First-principles data

Ca2TiO4 in Fddd, neutral Ti vacancy, 28-atom cell / SCAN+rVV10 (remark: doubtful: the run may have ended in a false, metastable or unconverged electronic or spin state) / calculated largest Eg near the Fermi energy: 1.467 eV / calculated gap between the highest occupied and lowest unoccupied levels: 0.626 eV
trigonal BaMnS2O8 in P321 / r2SCAN-L / calculated largest Eg near the Fermi energy: 3.242 eV / calculated gap between the highest occupied and lowest unoccupied levels: 3.242 eV
orthorhombic Ca2CoCuN2 in Pmmm, Ni_{Co}, 1 of 4 replaced / HSE06 / calculated largest Eg near the Fermi energy: 0.403 eV / calculated gap between the highest occupied and lowest unoccupied levels: 0.000 eV / total spin magnetic moment of the cell: 1 μB / largest on-site spin moment: 1.730 μB
monoclinic SbAs3Te6 in P21/m / r2SCAN+rVV10 / calculated largest Eg near the Fermi energy: 0.434 eV / calculated gap between the highest occupied and lowest unoccupied levels: 0.434 eV